CaRuAl4 (Pmma) by r2SCAN -> average interband dielectric loss factor ε″ over the 800–2500 nm band 18
C13H9AlBCl6N (P-1) by r2SCAN+rVV10 -> energy offset between the first and second valence bands 0.13 eV
TlAsS2 (P21/c) by r2SCAN+rVV10 -> energy above the ground-state hull 0.0 meV atom⁻¹, cohesive energy (E_coh) 3.22 eV per atom, theoretical density 5.54 g/cm^3, formation energy E_f calculated with spin–orbit coupling (SOC) -0.291 eV per atom; vs lab value: density = 5.529 g/cm³ (lorandite)
La2RuRh3 (P6_3/mmc) by r2SCAN -> imaginary part of the interband dielectric function at 0.5 eV 50, imaginary part of the interband dielectric function at 0.75 eV 63, imaginary part of the interband dielectric function at 1 eV 62, imaginary part of the interband dielectric function at 1.25 eV 48, imaginary part of the interband dielectric function at 1.5 eV 41, imaginary part of the interband dielectric function at 2 eV 30